Calculations on an SnS-type monolayer of Pb2SeTe (Pb and Se above, Pb and Te below) (fixed-lattice homogeneous switching) with PBEsol (remark: not checked against measurements) yield a switching barrier of 0.22 meV per 4-atom cell.